Computed values

TiCrIrZn (space group F-43m) | r²SCAN | energy of formation: -0.52 eV/atom
La2FeZnC (space group P4/mmm) | HSE | energy of formation: 0.07 eV/atom
LiScTiRuO6 (space group P21) | GGA-PBEsol | energy of formation: -2.48 eV/atom
Sc4Pd2CuIn (space group R-3m) | MACE-MPA-0 (machine-learned potential) | energy of formation: -0.60 eV/atom
NiSiO3 (space group C2/c) | optB88-vdW (remark: doubtful: it includes the strain energy of another functional's geometry) | energy of formation: -2.02 eV/atom
SrCa5HfO8 (space group Immm) | GGA-PBEsol | energy of formation: -3.17 eV/atom
Sc5S6 (space group C2/m) | HSE (remark: doubtful: it includes the strain energy of another functional's geometry) | energy of formation: -2.15 eV/atom
Pd4Mg3Al (space group Im-3m) | r²SCAN | energy of formation: -0.79 eV/atom
Zr7ScPb8 (space group Cm) | HSE (remark: doubtful: it includes the strain energy of another functional's geometry) | energy of formation: -0.22 eV/atom
Zr3TaSe8 (space group R-3m) | HSE06+D3(BJ) (remark: doubtful: it includes the strain energy of another functional's geometry) | energy of formation: -1.33 eV/atom
Sr3CaZn2 (space group P4mm) | SOGGA (remark: doubtful: it includes the strain energy of another functional's geometry) | energy of formation: -0.07 eV/atom
RaTe (space group Fm-3m) | r²SCAN | energy of formation: -2.00 eV/atom
LaPdCuSn2 (space group P4/nmm) | HSE (remark: doubtful: it includes the strain energy of another functional's geometry) | energy of formation: -0.78 eV/atom
Sr2CaIr (space group Pnma) | r2SCAN+SOC | energy of formation: -0.20 eV/atom
Ti6Nb3Fe2Co (space group Cmmm) | GGA-PBEsol | energy of formation: -0.19 eV/atom
Cd3PbSnSe2Te3 (space group C2) | PET-OMAD-S (machine-learned potential) | energy of formation: -0.35 eV/atom